Calculated properties

orthorhombic barium germanate, XPS Ba 3d signal, reference: barium, in space group 229
functional: DFT-r2SCAN
core-level binding energy referenced to the VBM: 777.90 eV
core-level shift: -2.60 eV
initial-state contribution to the binding energy shift: -4.87 eV
core-level shift due to final-state effects: 2.27 eV

cubic ordered AlSb0.75As0.25 [P-43m], XPS Al 2p3/2 signal
functional: DFT-HSE06
core-level binding energy referenced to the VBM: 72.93 eV

monoclinic KInP2S7 [C2], XPS In 3d signal, reference: indium, in space group 139
functional: DFT-r2SCAN
core-level binding energy referenced to the VBM: 443.86 eV
core-level shift: -0.04 eV
initial-state contribution to the binding energy shift: -1.14 eV
core-level shift due to final-state effects: 1.10 eV

monoclinic Ba2VO(PO4)2 [C2/c], XPS Ba 3d signal, reference: barium, in space group 229
functional: DFT-r2SCAN
core-level binding energy referenced to the VBM: 779.96 eV
core-level shift: -0.54 eV
initial-state contribution to the binding energy shift: -2.93 eV
core-level shift due to final-state effects: 2.39 eV

wurtz-stannite Ag2CdSiS4, XPS Ag 3d signal, reference: silver, in space group 225
functional: DFT-r2SCAN
core-level binding energy referenced to the VBM: 367.48 eV
core-level shift: -0.82 eV
initial-state contribution to the binding energy shift: -1.84 eV
core-level shift due to final-state effects: 1.02 eV

Ga2TeS4 [I4/m], Ga 2p core level, reference: gallium, in space group 64
functional: DFT-r2SCAN
core-level binding energy referenced to the VBM: 1116.88 eV
core-level shift: 0.48 eV
initial-state contribution to the binding energy shift: -0.48 eV
core-level shift due to final-state effects: 0.96 eV

zircon-type ZrSiO4, XPS Zr 3d signal, reference: zirconium, in space group 194
functional: DFT-r2SCAN
core-level binding energy referenced to the VBM: 180.12 eV
core-level shift: 1.32 eV
initial-state contribution to the binding energy shift: -1.01 eV
core-level shift due to final-state effects: 2.32 eV

monoclinic Y2VO5 [C2/c], XPS Y 3d5/2 signal
functional: DFT-HSE06
core-level binding energy referenced to the VBM: 155.33 eV

Ca4AsNTe [Cmcm], Te 3d core level, reference: NiTe2, in space group 164
functional: DFT-r2SCAN
core-level binding energy referenced to the VBM: 573.01 eV
core-level shift: 0.39 eV
initial-state contribution to the binding energy shift: -0.89 eV
core-level shift due to final-state effects: 1.28 eV

monoclinic Al2Ge2O7 [C2/c], XPS Ge 3d5/2 signal
functional: DFT-HSE06
core-level binding energy referenced to the VBM: 28.55 eV

cubic ordered Mg0.25Cd0.75Te [P-43m], XPS Te 3d signal, reference: NiTe2, in space group 164
functional: DFT-r2SCAN
core-level binding energy referenced to the VBM: 571.86 eV
core-level shift: -0.76 eV
initial-state contribution to the binding energy shift: -1.79 eV
core-level shift due to final-state effects: 1.03 eV

tetragonal SrMnSbF [P4/nmm], XPS Sb 3d5/2 signal
functional: DFT-HSE06
core-level binding energy referenced to the VBM: 524.39 eV

CdI2-type zirconium diselenide, XPS Se 3d5/2 signal
functional: DFT-HSE06
core-level binding energy referenced to the VBM: 52.47 eV

Ag3SbBr2F6 [C2/m], Sb 3d core level, reference: antimony, in space group 166
functional: DFT-r2SCAN
core-level binding energy referenced to the VBM: 530.74 eV
core-level shift: 2.54 eV
initial-state contribution to the binding energy shift: 0.34 eV
core-level shift due to final-state effects: 2.20 eV

wolframite-type scandium tantalate, XPS Ta 4f7/2 signal
functional: DFT-HSE06
core-level binding energy referenced to the VBM: 22.47 eV

orthorhombic SrV2O6 (strontium metavanadate) [Pnma], XPS O 1s signal
functional: DFT-HSE06
core-level binding energy referenced to the VBM: 526.35 eV